r2SCAN+rVV10 run on Ag2SiS3 (Cc) finished: shear modulus = 19 GPa, Young's modulus = 50 GPa
HSE06+D3 run on Sn2Te3 (Pnma), temperature: 300 (remark: without scattering by electrons) finished: lattice thermal conductivity in its best direction at 300 K by the Boltzmann equation in HSE06 = 1.66 W/(m K), mean lattice thermal conductivity with one isotope of each element at 300 K by the Boltzmann equation in HSE06 = 0.83 W/(m K), lattice thermal conductivity along a at 300 K by the Boltzmann equation in HSE06 = 0.46 W/(m K), lattice thermal conductivity along b at 300 K by the Boltzmann equation in HSE06 = 1.66 W/(m K), lattice thermal conductivity along c at 300 K by the Boltzmann equation in HSE06 = 0.36 W/(m K)